Calculated properties

Within r2SCAN, BaCa₂PbH₂ (P-3m1) is found to have a density of 4.02 g/cm³, an energy above competing phases of 144 meV/atom and a cohesive energy of 2.87 eV/atom.